[rev-vdW-DF2 on r2SCAN+rVV10 geometries] hydrogenated a-SiCN containing 39 atom % H (Si36N22C28H54 supercell), reaction Si-CH3 + H2S → Si-SH + CH4 of one molecule with one Si-CH3 bond, scission of one 1.87 Å bond chosen for its low-energy product, with 2 N and 2 C around the attacked silicon and 3 H and 1 Si around the leaving carbon, whose other bonds lie 109°, 110° and 114° from it (remark: not checked against measurements; the glass is a bond-switching model): pre-reactive complex energy relative to the separated reactants (free molecule and empty glass) = -0.18 eV